First-principles data

Rh-Rh contact between fcc (111) faces with interfacial H at 3.6 at/nm², listed from the bottom up, close-packed rows parallel, the two leads aligned | r2SCAN (remark: an idealized interface) | q$_{Bader}$(H), interlayer average -0.10 e | shortest H–Rh interatomic distance 1.93 Å
NiSi(010)/H/NiSi(010) sandwich (MnP-type NiSi, 7 H atoms per nm²), listed from the bottom up, close-packed rows parallel | r2SCAN (remark: an idealized interface; a lower structure may exist) | q$_{Bader}$(H), interlayer average -0.30 e | shortest H–Si interatomic distance 1.69 Å | shortest H–Ni interatomic distance 1.55 Å